Computed values

r2SCAN+rVV10 run on AsH3 adsorbed on fluorinated monoclinic ZrO2(-111), with 18.0 F per nm², coverage 0.75 per nm², intact (remark: the surface is metastable, as it has a lower form; a bond of the surface opens) finished: shortest adsorbate–surface As–Zr distance = 3.10 Å, largest change in As-H bond length on adsorption = -0.017 Å